Relaxed structures from a DFT study of Ru on Al's site in GaAl3P4 (P-43m)

They can include metastable forms and reference structures, such as a clean host or a free molecule. Learned potentials proposed many of the starting structures, and made any amorphous part.

A periodic cell (Al35Ga12P48Ru, atomic moments summing to 0.6 μB), relaxed in r2SCAN with forces of up to 0.11 eV/Å left:
96
Lattice="5.4726 10.9453 5.4726 5.4726 5.4726 -10.9453 -5.4726 10.9453 -5.4726" pbc="T T T"
P 1.325 17.847 -14.942
Al 0.002 13.689 -13.678
Al 2.746 16.431 -13.656
P 1.372 15.054 -12.31
P 4.093 23.253 -12.315
Ga 0.009 16.45 -10.963
Ga 5.468 5.512 -10.911
Ga 5.467 10.938 -10.943
Al 2.738 13.682 -10.946
Al 2.768 19.135 -10.923
P 4.054 9.549 -9.597
P 1.357 12.324 -9.575
P 6.839 12.304 -9.572
P 4.109 15.044 -9.574
P -1.375 15.07 -9.591
P 1.378 17.788 -9.567
P 4.113 20.526 -9.571
P 6.841 23.266 -9.575
Al 2.75 5.501 -8.229
Ru 5.456 8.294 -8.237
Al 2.716 10.945 -8.215
Al -2.747 10.953 -8.202
Al -0.018 13.699 -8.211
Al 5.474 13.675 -8.206
Al 2.738 16.412 -8.208
Al 5.471 19.154 -8.214
Al 2.735 21.89 -8.215
P 4.188 6.91 -6.919
P 4.102 12.302 -6.852
P 6.821 20.532 -6.859
P 6.853 9.484 -6.85
P 1.353 9.581 -6.847
P -1.392 12.329 -6.829
P 1.369 15.046 -6.843
P 6.841 15.047 -6.842
P 4.1 17.791 -6.845
P 9.572 17.801 -6.84
P 1.364 20.526 -6.847
P 4.096 23.268 -6.847
Al 2.734 2.75 -5.48
Ga 0.001 5.478 -5.477
Al -2.738 8.221 -5.463
Al 2.755 8.225 -5.505
Ga 5.475 10.913 -5.499
Ga -0.006 10.954 -5.474
Al 2.738 13.672 -5.479
Al 8.21 13.682 -5.473
Ga 0.009 16.426 -5.473
Ga 5.467 16.416 -5.476
Al 2.732 19.161 -5.477
Al 8.17 19.154 -5.499
Ga 5.465 21.897 -5.476
Al -2.752 13.7 -5.442
P 1.381 6.854 -4.123
P -1.369 9.592 -4.101
P 4.104 9.576 -4.109
P 1.374 12.311 -4.104
P 6.841 12.302 -4.123
P 4.097 15.049 -4.11
P -1.35 15.052 -4.101
P 9.576 15.054 -4.105
P 1.371 17.8 -4.096
P 6.825 17.796 -4.11
P 4.092 20.532 -4.104
Al 5.481 13.685 -2.755
Al 0.003 2.741 -2.731
Al -2.736 5.474 -2.736
Al 2.736 5.481 -2.742
Al 0.011 8.219 -2.74
Al 5.473 8.208 -2.742
Al 2.747 10.948 -2.737
Al 0.016 13.681 -2.731
Al -2.74 16.393 -2.74
Al 2.736 16.42 -2.736
Al -0.001 19.162 -2.722
Al 5.456 19.158 -2.74
P 1.37 4.112 -1.368
P -1.364 6.843 -1.374
P 4.105 6.844 -1.371
P 1.387 9.572 -1.366
P -1.34 12.313 -1.357
P 4.114 12.327 -1.374
P 1.378 15.051 -1.363
P 6.849 15.069 -1.383
P 4.094 17.795 -1.366
P 1.36 20.543 -1.346
Al 2.743 8.2 0.01
Ga 0.018 10.934 0.009
Ga 5.476 10.95 0.001
Al 2.747 13.683 0.005
Ga 0.002 16.419 0.002
P 4.108 9.579 1.372
P 1.382 12.315 1.375
P 6.843 12.327 1.367
P 4.112 15.056 1.371
Al 2.744 10.943 2.745

A periodic cell (Al17Ga6P24Ru, charge +2, net moment 1 μB), relaxed in HSE06:
48
Lattice="-5.4726 -5.4726 5.4726 -5.4726 5.4726 5.4726 -5.4726 0 -10.9453" pbc="T T T"
P -6.772 1.415 -6.894
Al -8.21 -2.682 -5.477
Ga -10.91 0.016 -5.495
Ga -5.414 -0.003 -5.466
Al -8.227 2.792 -5.464
P -6.832 -1.358 -4.117
P -9.57 1.374 -4.116
P -9.681 -4.048 -4.035
P -12.242 -1.408 -4.043
Al -8.197 0.009 -2.785
Ru -10.963 -2.725 -2.727
Al -13.713 0.009 -2.687
Al -2.747 -0.001 -2.736
Al -10.956 2.738 -2.737
Al -5.491 2.738 -2.707
P -9.669 -1.409 -1.426
P -4.106 -1.371 -1.371
P -12.344 1.38 -1.353
P -6.872 1.35 -1.37
P -9.58 4.091 -1.376
Al -8.205 -2.783 0.002
Ga -10.999 0.018 0.021
Ga -5.486 -0.012 -0.013
Ga -0.079 0.002 -0.005
Al -8.211 2.727 0.007
P -6.866 -1.373 1.346
P -9.59 -4.082 1.385
P -12.335 -1.354 1.389
P -1.387 -1.381 1.377
P -9.574 1.347 1.36
P -4.139 1.376 1.374
P -6.858 4.1 1.375
Al -5.478 -2.736 2.709
Al -8.218 -0.02 2.738
Al -2.758 0.007 2.683
Al -10.929 2.735 2.724
Al -13.682 0.01 2.793
Al -5.507 2.736 2.75
P -6.852 -4.082 4.091
P -9.573 -1.371 4.126
P -4.104 -1.359 4.09
P -6.861 1.347 4.116
P -12.298 1.379 4.099
P -4.135 4.117 4.123
Al -8.234 -2.781 5.472
Ga -10.955 -0.013 5.484
Al -8.227 2.726 5.468
P -9.57 1.35 6.843

A periodic cell (Al17Ga6P24Ru, charge +1), relaxed in HSE06:
48
Lattice="-5.4726 -5.4726 5.4726 -5.4726 5.4726 5.4726 -5.4726 0 -10.9453" pbc="T T T"
P -6.806 1.421 -6.886
Al -8.23 -2.697 -5.472
Ga -10.925 0.006 -5.474
Ga -5.444 0.009 -5.475
Al -8.211 2.779 -5.469
P -6.847 -1.355 -4.119
P -9.572 1.384 -4.117
P -4.112 1.378 -4.09
P -9.65 -4.039 -4.045
P -12.265 -1.417 -4.047
Al -8.219 0.006 -2.771
Ru -10.966 -2.73 -2.725
Al -5.477 -2.736 -2.747
Al -13.687 0.003 -2.699
Al -2.744 -0.003 -2.733
Al -10.954 2.738 -2.735
Al -5.487 2.738 -2.72
P -6.839 -4.103 -1.369
P -9.643 -1.418 -1.427
P -4.111 -1.376 -1.371
P -12.338 1.387 -1.352
P -6.869 1.357 -1.374
P -9.583 4.094 -1.365
Al -8.222 -2.767 -0.006
Ga -10.986 0.002 0
Ga -5.489 -0.01 -0.009
Ga -0.049 0.01 0.006
Al -8.218 2.725 0.006
P -6.866 -1.378 1.353
P -1.382 -1.379 1.372
P -12.335 -1.347 1.391
P -9.587 1.349 1.362
P -4.13 1.371 1.369
P -6.855 4.097 1.373
Al -5.475 -2.736 2.718
Al -8.22 -0.016 2.735
Al -2.74 0.013 2.701
Al -5.493 2.736 2.749
Al -13.706 0.017 2.773
P -6.848 -4.091 4.094
P -9.572 -1.377 4.12
P -4.106 -1.351 4.09
P -6.857 1.349 4.112
P -4.122 4.119 4.119
Al -8.216 -2.766 5.481
Ga -10.95 -0.009 5.482
Al -8.221 2.727 5.47
P -9.566 1.353 6.847

A periodic cell (Al17Ga6P24Ru, net moment 1 μB), relaxed in HSE06:
48
Lattice="-5.4726 -5.4726 5.4726 -5.4726 5.4726 5.4726 -5.4726 0 -10.9453" pbc="T T T"
P -6.846 -1.347 -9.56
P -6.891 1.45 -6.844
Al -8.172 -2.711 -5.501
Ga -5.469 0.047 -5.507
Ga -10.951 -5.425 -5.44
Ga -10.947 -0.044 -5.425
Al -8.248 2.762 -5.444
P -9.526 -4.028 -4.1
P -6.819 -1.347 -4.127
P -9.587 1.368 -4.091
P -12.272 -1.45 -3.998
Al -8.217 -0.018 -2.76
Ru -10.947 -2.827 -2.739
Al -13.68 -0.015 -2.713
Al -2.736 0 -2.737
Al -10.948 2.742 -2.737
Al -5.47 2.736 -2.731
P -9.627 -1.455 -1.471
P -4.1 -1.376 -1.37
P -12.306 1.369 -1.381
P -6.862 1.363 -1.384
P -9.575 4.123 -1.385
Al -8.218 -2.752 -0.033
Ga -10.945 -0.043 -0.049
Ga -5.489 -0.004 -0.011
Al -8.22 2.74 -0.011
P -9.579 1.342 1.341
P -9.57 -4.094 1.369
P -12.312 -1.365 1.372
P -6.864 -1.377 1.353
P -4.133 1.369 1.372
P -6.845 4.096 1.37
Al -5.479 -2.734 2.731
Al -13.666 0.022 2.735
Al -8.21 -0.002 2.737
Al -2.753 0.025 2.739
Al -10.932 2.736 2.712
Al -5.487 2.734 2.76
P -6.851 -4.092 4.106
P -9.558 -1.378 4.119
P -4.108 -1.365 4.103
P -6.841 1.342 4.133
P -12.288 1.371 4.099
P -4.13 4.124 4.127
Al -8.203 -2.749 5.506
Ga -10.932 -0.003 5.481
Al -8.201 2.74 5.485
P -9.562 1.366 6.856

A periodic cell (Al17Ga6P24Ru, charge -1, net moment 2 μB), relaxed in HSE06:
48
Lattice="-5.4726 -5.4726 5.4726 -5.4726 5.4726 5.4726 -5.4726 0 -10.9453" pbc="T T T"
P -6.834 -1.342 -9.568
Al -8.189 0.051 -8.198
P -9.547 -1.359 -6.849
P -6.849 1.459 -6.836
Ga -10.923 -5.425 -5.458
Al -8.178 -2.749 -5.5
Ga -5.498 0.047 -5.49
Al -8.243 2.724 -5.445
P -9.571 -4.014 -4.106
P -6.834 -1.369 -4.114
P -9.6 1.337 -4.086
P -4.106 1.372 -4.091
Ru -10.948 -2.739 -2.736
Al -5.474 -2.736 -2.741
Al -8.236 -0.051 -2.728
Al -13.658 -0.049 -2.747
Al -2.739 0.001 -2.736
Al -10.947 2.733 -2.736
Al -5.503 2.736 -2.747
P -6.835 -4.096 -1.355
P -9.576 -1.463 -1.365
P -4.101 -1.375 -1.365
P -12.294 1.337 -1.387
P -6.864 1.356 -1.374
P -9.586 4.129 -1.377
Al -8.195 -2.736 0.029
Ga -10.925 -0.053 -0.019
Ga -5.48 -0.001 0.001
Al -8.225 2.745 -0.015
P -12.344 -1.358 1.376
P -6.826 -1.369 1.392
P -9.576 1.366 1.362
P -4.113 1.377 1.358
P -6.848 4.099 1.366
Al -5.447 -2.736 2.746
Al -8.21 0.006 2.737
Al -13.703 0.05 2.725
Al -5.475 2.737 2.742
P -6.844 -4.099 4.091
P -9.595 -1.371 4.08
P -6.844 1.365 4.112
P -4.114 4.103 4.114
Al -8.226 -2.735 5.445
Ga -5.492 -0.054 5.489
Ga -10.94 -0.003 5.47
Al -8.196 2.745 5.488
P -6.846 -1.46 6.837
P -9.559 1.358 6.846

A periodic cell (Al17Ga6P24Ru, charge -2, net moment 3 μB), relaxed in HSE06:
48
Lattice="-5.4726 -5.4726 5.4726 -5.4726 5.4726 5.4726 -5.4726 0 -10.9453" pbc="T T T"
P -6.84 -1.362 -9.574
Al -8.186 0.008 -8.163
P -6.822 1.378 -6.855
P -9.578 -1.382 -6.831
Ga -5.534 -0.002 -5.483
Al -8.187 2.693 -5.499
Al -8.234 -2.779 -5.447
P -9.599 -4.094 -4.089
P -12.291 -1.384 -4.091
P -6.865 -1.391 -4.075
P -9.58 1.37 -4.101
P -4.107 1.358 -4.115
Al -13.645 -0.02 -2.766
Ru -10.948 -2.74 -2.736
Al -5.494 -2.738 -2.716
Al -8.248 -0.019 -2.706
Al -2.738 0.011 -2.737
Al -10.946 2.727 -2.737
P -6.869 -4.109 -1.364
P -9.6 -1.385 -1.382
P -4.108 -1.362 -1.361
P -12.313 1.371 -1.373
P -6.84 1.383 -1.379
P -9.58 4.111 -1.37
Al -8.246 -2.702 -0.019
Ga -16.36 -0.002 0.01
Ga -10.918 -0.019 -0.024
Ga -5.481 0.014 0.011
Al -8.219 2.742 -0.007
P -12.314 -1.382 1.357
P -6.848 -1.371 1.383
P -9.585 1.391 1.385
P -4.08 1.364 1.364
P -6.84 4.111 1.361
Al -10.942 -2.732 2.715
Al -13.707 0.008 2.689
Al -8.21 0.02 2.738
Al -5.456 2.735 2.717
Al -5.479 -2.733 2.757
P -6.842 -4.115 4.114
P -9.574 -1.372 4.091
P -6.836 1.392 4.089
P -4.084 4.081 4.076
Al -8.173 -2.702 5.492
Ga -10.941 0.015 5.461
Ga -5.5 -0.019 5.493
Al -8.203 2.743 5.481
P -9.581 1.382 6.853

A periodic cell (Al17Ga6P24Ru, charge +3, net moment 2 μB), relaxed in HSE06:
48
Lattice="-5.4726 -5.4726 5.4726 -5.4726 5.4726 5.4726 -5.4726 0 -10.9453" pbc="T T T"
P -6.754 1.444 -6.905
Al -8.195 -2.669 -5.497
Ga -10.882 0.03 -5.508
Al -8.223 2.805 -5.45
Ga -5.375 -0.032 -5.435
P -6.832 -1.359 -4.116
P -9.558 1.375 -4.117
P -9.68 -4.018 -4.028
P -12.238 -1.419 -4.037
Al -8.182 0.019 -2.787
Ru -10.952 -2.721 -2.728
Al -13.71 0.019 -2.686
Al -2.735 -0.014 -2.738
Al -10.945 2.732 -2.739
Al -5.487 2.735 -2.697
P -9.655 -1.414 -1.429
P -4.093 -1.378 -1.378
P -6.855 1.342 -1.358
P -12.334 1.382 -1.357
P -9.574 4.083 -1.375
Al -8.182 -2.787 0.008
Ga -11.01 0.029 0.032
Ga -5.469 -0.025 -0.014
Ga -0.097 -0.029 -0.041
Al -8.198 2.72 0.009
P -6.853 -1.371 1.346
P -9.581 -4.071 1.388
P -12.326 -1.353 1.396
P -9.556 1.339 1.356
P -4.124 1.378 1.382
P -6.85 4.095 1.375
Al -5.461 -2.737 2.695
Al -8.211 -0.033 2.737
Al -2.748 -0.008 2.668
Al -10.915 2.727 2.718
Al -13.673 -0.003 2.804
Al -5.506 2.725 2.753
P -6.84 -4.069 4.084
P -9.568 -1.373 4.125
P -4.096 -1.357 4.083
P -6.866 1.34 4.118
P -12.293 1.381 4.091
P -4.12 4.113 4.115
Al -8.237 -2.786 5.462
Ga -10.952 -0.022 5.479
Al -8.224 2.72 5.467
P -9.566 1.34 6.832
P -6.845 4.085 6.847

A periodic cell (Al17Ga6P24Ru, charge -3, net moment 2 μB), relaxed in HSE06:
48
Lattice="-5.4726 -5.4726 5.4726 -5.4726 5.4726 5.4726 -5.4726 0 -10.9453" pbc="T T T"
P -6.84 -1.341 -9.57
Al -8.192 0.027 -8.15
P -9.578 -1.383 -6.831
P -6.873 1.402 -6.823
Al -8.212 -2.776 -5.466
Ga -5.546 0.023 -5.492
Al -8.211 2.7 -5.481
Ga -10.987 -0.058 -5.413
P -9.556 -4.057 -4.114
P -6.858 -1.389 -4.081
P -9.589 1.361 -4.084
P -12.241 -1.447 -4.024
Al -13.622 -0.049 -2.777
Ru -10.956 -2.868 -2.726
Al -5.489 -2.733 -2.724
Al -8.264 -0.046 -2.698
Al -2.741 0.019 -2.737
Al -10.947 2.725 -2.738
P -9.643 -1.446 -1.454
P -6.857 -4.105 -1.366
P -4.109 -1.356 -1.356
P -12.3 1.361 -1.389
P -6.851 1.394 -1.386
P -9.582 4.129 -1.375
Al -8.258 -2.68 -0.054
Ga -10.901 -0.06 -0.063
Ga -16.345 0.027 0.022
Ga -5.494 0.027 0.008
Al -8.229 2.755 -0.009
P -9.57 -4.102 1.349
P -12.315 -1.38 1.358
P -6.854 -1.369 1.382
P -9.593 1.388 1.374
P -4.091 1.368 1.365
P -6.839 4.12 1.358
Al -10.94 -2.727 2.713
Al -13.707 0.029 2.676
Al -8.208 0.04 2.736
Al -5.461 2.739 2.724
Al -5.481 -2.732 2.762
P -6.855 -4.107 4.121
P -9.563 -1.367 4.092
P -6.826 1.389 4.099
P -4.092 4.087 4.079
Al -8.159 -2.681 5.525
Ga -10.929 0.026 5.461
Al -8.192 2.752 5.485
P -9.569 1.388 6.859

A periodic cell (Al17Ga6P24Ru, charge -1), relaxed in HSE06:
48
Lattice="-5.4726 -5.4726 5.4726 -5.4726 5.4726 5.4726 -5.4726 0 -10.9453" pbc="T T T"
P -6.848 -1.316 -9.554
Al -8.232 0.047 -8.17
P -6.955 1.488 -6.798
Al -8.128 -2.719 -5.534
Ga -5.503 0.078 -5.517
Ga -10.919 -5.394 -5.43
Ga -10.973 -0.086 -5.385
Al -8.292 2.752 -5.409
P -9.461 -3.991 -4.148
P -6.812 -1.346 -4.128
P -9.613 1.354 -4.061
P -12.245 -1.503 -3.947
Ru -10.949 -2.956 -2.744
Al -13.658 -0.045 -2.728
Al -8.236 -0.048 -2.741
Al -2.736 0.011 -2.737
Al -10.948 2.756 -2.736
P -9.653 -1.511 -1.529
P -4.102 -1.369 -1.37
P -12.278 1.354 -1.407
P -6.868 1.372 -1.394
P -9.574 4.155 -1.39
Al -8.231 -2.724 -0.06
Ga -10.917 -0.088 -0.09
Ga -5.497 0.008 -0.011
Al -8.227 2.754 -0.02
P -9.583 1.343 1.327
P -9.56 -4.088 1.357
P -12.309 -1.369 1.364
P -6.865 -1.374 1.355
P -4.138 1.371 1.375
P -6.844 4.103 1.369
Al -10.938 -2.734 2.731
Al -5.48 -2.734 2.741
Al -13.659 0.043 2.7
Al -8.212 0.013 2.735
Al -10.932 2.735 2.706
Al -5.49 2.734 2.77
P -6.86 -4.085 4.116
P -9.555 -1.375 4.119
P -4.109 -1.369 4.109
P -6.84 1.339 4.146
P -12.287 1.373 4.1
P -4.138 4.126 4.13
Al -8.192 -2.725 5.535
Ga -10.924 0.009 5.481
Al -8.193 2.754 5.492
P -9.552 1.371 6.865

A periodic cell (Al17Ga6P24Ru, charge -2, net moment 3 μB), relaxed in HSE06:
48
Lattice="-5.4726 -5.4726 5.4726 -5.4726 5.4726 5.4726 -5.4726 0 -10.9453" pbc="T T T"
Al -8.201 0.061 -8.176
P -6.915 1.479 -6.806
Ga -10.901 -5.413 -5.462
Al -8.157 -2.762 -5.536
Ga -5.54 0.062 -5.51
Al -8.281 2.71 -5.429
P -9.523 -4.001 -4.166
P -6.844 -1.376 -4.119
P -9.626 1.322 -4.073
P -12.276 -1.528 -4.044
Al -13.638 -0.09 -2.776
Al -5.507 2.729 -2.764
Ru -10.947 -2.901 -2.745
Al -8.277 -0.091 -2.717
Al -2.748 0.005 -2.748
Al -10.958 2.731 -2.746
P -6.843 -4.104 -1.368
P -9.638 -1.523 -1.434
P -4.108 -1.372 -1.369
P -12.288 1.323 -1.42
P -6.888 1.358 -1.398
P -9.597 4.148 -1.395
Ga -10.915 -0.095 -0.066
Al -8.227 -2.713 -0.02
Ga -5.503 0.008 -0.011
Al -8.248 2.749 -0.031
P -9.593 1.359 1.347
P -4.122 1.369 1.35
P -6.857 4.1 1.349
P -9.582 -4.103 1.357
P -12.348 -1.37 1.363
P -6.845 -1.373 1.381
P -1.371 -1.326 1.373
Al -5.467 -2.74 2.746
Al -8.22 0.016 2.732
Al -13.708 0.063 2.683
Al -10.954 2.733 2.722
Al -5.484 2.732 2.732
P -6.863 -4.102 4.095
P -9.599 -1.378 4.075
P -4.091 -1.37 4.09
P -6.84 1.358 4.113
P -4.123 4.092 4.099
Al -8.211 -2.711 5.476
Ga -5.525 -0.104 5.524
Ga -10.934 0.01 5.465
Al -8.194 2.746 5.486
P -9.556 1.363 6.857

A periodic cell (Al17Ga6P24Ru, charge +2, net moment 1 μB), relaxed in DD-RSH-CAM:
48
Lattice="-5.4726 -5.4726 5.4726 -5.4726 5.4726 5.4726 -5.4726 0 -10.9453" pbc="T T T"
P -6.775 1.417 -6.902
Al -8.215 -2.681 -5.476
Ga -10.909 0.014 -5.494
Ga -5.413 -0.001 -5.466
Al -8.222 2.793 -5.464
P -6.836 -1.361 -4.117
P -9.566 1.379 -4.117
P -9.679 -4.045 -4.027
P -12.246 -1.411 -4.036
Al -8.198 0.01 -2.789
Ru -10.964 -2.724 -2.726
Al -13.712 0.01 -2.683
Al -2.747 -0.001 -2.736
Al -10.956 2.737 -2.737
Al -5.491 2.739 -2.705
P -6.828 -4.09 -1.377
P -9.665 -1.411 -1.433
P -4.103 -1.375 -1.374
P -12.347 1.385 -1.353
P -6.875 1.352 -1.373
P -9.578 4.086 -1.376
Al -8.209 -2.785 0.002
Ga -11.001 0.016 0.02
Ga -5.486 -0.012 -0.014
Ga -0.08 0.004 -0.004
Al -8.211 2.727 0.007
P -6.87 -1.375 1.346
P -9.588 -4.08 1.391
P -12.339 -1.354 1.396
P -1.389 -1.385 1.377
P -9.571 1.347 1.361
P -4.137 1.381 1.377
P -6.861 4.097 1.378
Al -5.478 -2.736 2.707
Al -8.217 -0.022 2.737
Al -2.755 0.008 2.679
Al -10.928 2.735 2.722
Al -13.685 0.011 2.797
Al -5.508 2.736 2.752
P -6.853 -4.08 4.085
P -9.569 -1.374 4.126
P -4.101 -1.36 4.083
P -6.864 1.348 4.114
P -4.132 4.115 4.122
Al -8.23 -2.782 5.473
Ga -10.955 -0.012 5.485
Al -8.227 2.725 5.468
P -9.566 1.351 6.846

A periodic cell (Al17Ga6P24Ru, charge +1), relaxed in DD-RSH-CAM:
48
Lattice="-5.4726 -5.4726 5.4726 -5.4726 5.4726 5.4726 -5.4726 0 -10.9453" pbc="T T T"
P -6.806 1.426 -6.892
Al -8.232 -2.697 -5.47
Ga -10.925 0.004 -5.473
Ga -5.444 0.011 -5.476
Al -8.209 2.779 -5.47
P -6.849 -1.357 -4.117
P -9.568 1.388 -4.115
P -9.65 -4.033 -4.039
P -12.266 -1.422 -4.042
Al -8.221 0.005 -2.772
Ru -10.966 -2.728 -2.725
Al -5.477 -2.736 -2.748
Al -13.685 0.002 -2.699
Al -2.744 -0.003 -2.733
Al -10.954 2.737 -2.735
Al -5.488 2.738 -2.72
P -6.841 -4.1 -1.372
P -9.642 -1.423 -1.431
P -4.108 -1.379 -1.374
P -12.341 1.39 -1.353
P -6.872 1.358 -1.377
P -9.581 4.091 -1.368
Al -8.224 -2.767 -0.007
Ga -10.986 0 -0.001
Ga -5.49 -0.01 -0.009
Ga -0.048 0.011 0.007
Al -8.218 2.725 0.006
P -9.582 -4.092 1.386
P -6.87 -1.381 1.355
P -1.384 -1.382 1.374
P -12.339 -1.349 1.394
P -9.585 1.351 1.364
P -4.128 1.374 1.372
P -6.858 4.094 1.376
Al -5.474 -2.736 2.718
Al -8.22 -0.016 2.735
Al -2.738 0.015 2.701
Al -13.708 0.019 2.773
Al -5.493 2.736 2.75
P -6.85 -4.088 4.091
P -9.569 -1.38 4.118
P -4.103 -1.353 4.087
P -6.859 1.35 4.11
P -4.12 4.116 4.117
Al -8.214 -2.766 5.482
Ga -10.95 -0.009 5.482
Al -8.22 2.727 5.471
P -9.562 1.354 6.85

A periodic cell (Al17Ga6P24Ru, net moment 1 μB), relaxed in DD-RSH-CAM:
48
Lattice="-5.4726 -5.4726 5.4726 -5.4726 5.4726 5.4726 -5.4726 0 -10.9453" pbc="T T T"
P -6.849 -1.348 -9.558
P -6.902 1.457 -6.845
Al -8.167 -2.711 -5.504
Ga -5.471 0.051 -5.511
Ga -10.948 -5.421 -5.437
Ga -10.947 -0.046 -5.423
Al -8.253 2.762 -5.44
P -9.515 -4.021 -4.099
P -6.82 -1.348 -4.127
P -9.587 1.369 -4.086
P -12.278 -1.453 -3.994
Al -8.215 -0.018 -2.76
Ru -10.948 -2.829 -2.739
Al -13.681 -0.015 -2.713
Al -2.736 0 -2.737
Al -10.947 2.744 -2.737
Al -5.47 2.735 -2.731
P -9.621 -1.458 -1.475
P -4.098 -1.379 -1.373
P -12.307 1.37 -1.386
P -6.864 1.366 -1.386
P -9.572 4.122 -1.387
Ga -10.945 -0.046 -0.051
Al -8.218 -2.752 -0.033
Ga -5.489 -0.005 -0.011
Al -8.221 2.739 -0.011
P -9.578 1.343 1.343
P -9.567 -4.092 1.371
P -12.314 -1.368 1.375
P -6.867 -1.38 1.355
P -4.13 1.371 1.374
P -6.847 4.092 1.373
Al -5.48 -2.735 2.731
Al -13.665 0.023 2.734
Al -8.21 -0.002 2.736
Al -2.754 0.025 2.74
Al -10.932 2.736 2.711
Al -5.487 2.734 2.761
P -6.854 -4.09 4.104
P -9.555 -1.381 4.116
P -4.105 -1.368 4.1
P -6.843 1.343 4.131
P -12.29 1.373 4.097
P -4.13 4.123 4.127
Al -8.203 -2.749 5.507
Ga -10.932 -0.004 5.481
Al -8.2 2.74 5.485
P -9.559 1.369 6.859

A periodic cell (Al17Ga6P24Ru, charge -1, net moment 2 μB), relaxed in DD-RSH-CAM:
48
Lattice="-5.4726 -5.4726 5.4726 -5.4726 5.4726 5.4726 -5.4726 0 -10.9453" pbc="T T T"
P -6.837 -1.34 -9.563
Al -8.186 0.057 -8.187
P -9.541 -1.363 -6.85
P -6.861 1.472 -6.829
Ga -10.914 -5.421 -5.452
Al -8.168 -2.75 -5.505
Ga -5.506 0.051 -5.494
Ga -10.966 -0.061 -5.449
Al -8.252 2.723 -5.441
P -9.56 -4 -4.115
P -6.835 -1.371 -4.109
P -9.598 1.337 -4.076
P -4.101 1.369 -4.09
Al -13.652 -0.058 -2.755
Al -5.502 2.736 -2.755
Ru -10.948 -2.738 -2.736
Al -5.474 -2.736 -2.739
Al -8.241 -0.06 -2.718
Al -2.736 -0.004 -2.737
Al -10.947 2.735 -2.737
P -6.84 -4.098 -1.362
P -9.563 -1.476 -1.353
P -4.099 -1.375 -1.363
P -12.294 1.339 -1.397
P -6.871 1.364 -1.387
P -9.584 4.132 -1.382
Al -8.185 -2.736 0.036
Ga -10.926 -0.061 -0.025
Ga -5.488 0.004 0
Al -8.227 2.745 -0.017
P -12.352 -1.362 1.378
P -6.826 -1.37 1.405
P -9.582 1.368 1.359
P -4.109 1.375 1.361
P -6.846 4.096 1.363
Al -8.211 0.014 2.737
Al -13.708 0.057 2.713
Al -5.474 2.735 2.74
Al -5.447 -2.736 2.754
P -6.847 -4.102 4.091
P -9.597 -1.372 4.069
P -6.839 1.367 4.115
P -4.113 4.102 4.109
Al -8.235 -2.736 5.437
Ga -10.934 0.005 5.471
Al -8.194 2.745 5.491
P -6.86 -1.474 6.827
P -9.552 1.364 6.86

A periodic cell (Al17Ga6P24Ru, charge +3, net moment 2 μB), relaxed in DD-RSH-CAM:
48
Lattice="-5.4726 -5.4726 5.4726 -5.4726 5.4726 5.4726 -5.4726 0 -10.9453" pbc="T T T"
P -6.757 1.45 -6.911
Al -8.197 -2.666 -5.496
Ga -10.881 0.029 -5.507
Al -8.221 2.808 -5.451
Ga -5.374 -0.029 -5.438
P -6.835 -1.361 -4.114
P -9.554 1.38 -4.117
P -9.678 -4.01 -4.022
P -12.242 -1.426 -4.034
Al -8.183 0.021 -2.79
Ru -10.952 -2.72 -2.727
Al -13.708 0.02 -2.683
Al -2.735 -0.014 -2.737
Al -10.945 2.732 -2.739
Al -5.487 2.734 -2.695
P -9.65 -1.421 -1.433
P -4.09 -1.381 -1.38
P -6.859 1.343 -1.36
P -12.338 1.387 -1.358
P -9.571 4.078 -1.377
Al -8.183 -2.791 0.009
Ga -11.011 0.028 0.03
Ga -5.468 -0.025 -0.014
Ga -0.098 -0.027 -0.038
Al -8.198 2.72 0.009
P -6.857 -1.375 1.347
P -9.579 -4.069 1.393
P -12.329 -1.354 1.401
P -9.553 1.34 1.357
P -4.123 1.382 1.386
P -6.853 4.092 1.378
Al -5.46 -2.738 2.693
Al -8.21 -0.034 2.736
Al -2.746 -0.007 2.665
Al -10.914 2.728 2.715
Al -13.676 -0.003 2.807
Al -5.507 2.726 2.755
P -6.841 -4.067 4.079
P -9.564 -1.376 4.123
P -4.094 -1.358 4.078
P -6.869 1.34 4.116
P -12.295 1.384 4.086
P -4.118 4.112 4.114
Al -8.237 -2.79 5.461
Ga -10.953 -0.022 5.479
Al -8.223 2.719 5.467
P -9.562 1.341 6.835
P -6.848 4.079 6.849

A periodic cell (Al17Ga6P24Ru, charge -3, net moment 2 μB), relaxed in DD-RSH-CAM:
48
Lattice="-5.4726 -5.4726 5.4726 -5.4726 5.4726 5.4726 -5.4726 0 -10.9453" pbc="T T T"
P -6.844 -1.344 -9.567
Al -8.2 0.018 -8.151
P -9.577 -1.39 -6.827
P -6.873 1.389 -6.829
Al -8.215 -2.78 -5.459
Ga -5.543 0.015 -5.489
Al -8.208 2.697 -5.488
Ga -10.987 -0.054 -5.416
P -9.558 -4.067 -4.105
P -6.863 -1.393 -4.078
P -9.582 1.364 -4.084
P -12.26 -1.44 -4.038
Al -13.628 -0.044 -2.78
Ru -10.958 -2.852 -2.723
Al -5.488 -2.733 -2.722
Al -8.259 -0.043 -2.695
Al -2.741 0.02 -2.738
Al -10.947 2.724 -2.739
P -6.861 -4.103 -1.37
P -9.625 -1.439 -1.44
P -4.106 -1.357 -1.358
P -12.306 1.364 -1.39
P -6.853 1.4 -1.386
P -9.579 4.125 -1.377
Ga -10.902 -0.057 -0.06
Al -8.245 -2.678 -0.042
Ga -16.346 0.021 0.019
Ga -5.492 0.03 0.008
Al -8.228 2.755 -0.006
P -9.567 -4.101 1.349
P -12.317 -1.388 1.355
P -6.85 -1.365 1.391
P -9.595 1.391 1.376
P -4.088 1.371 1.368
P -6.841 4.12 1.36
Al -10.939 -2.73 2.712
Al -13.7 0.02 2.675
Al -8.207 0.046 2.735
Al -5.461 2.74 2.721
Al -5.481 -2.735 2.762
P -6.858 -4.105 4.121
P -9.566 -1.362 4.082
P -6.825 1.393 4.096
P -4.089 4.084 4.076
Al -8.172 -2.679 5.514
Ga -10.93 0.029 5.461
Al -8.191 2.751 5.482
P -9.567 1.393 6.859
